Calculated properties

| Formula | Space group | Method | Remark | Formation energy [eV atom⁻¹] |
|---|---|---|---|---|
| trigonal As1 Cu1 | P3̄m1 | PET-OMat-S (machine-learned potential) | - | 0.12 |
| tetragonal Ba1 F1 Te2 Y1 | P4/mmm | AM05 | doubtful: it includes the strain energy of another functional's geometry | -2.30 |